HSE gives BiGaO3 (space group Pcca) (+2.4% uniaxial strain parallel to [001]) a computed VBM–CBM gap of 3.16 eV.

LDA predicts that Ge3Si2C (space group P3m1) ((10-10) biaxial strain, ε∥ = +1%, ε⊥ = 0) has a DOS near EF (about ±0.2 eV) of 0.097 states/eV per atom, an energy difference ΔE with respect to the unstrained lattice of 2.452 meV atom⁻¹ and an average in-plane stress (σxx + σyy)/2 (tensile > 0) of 2.373 GPa.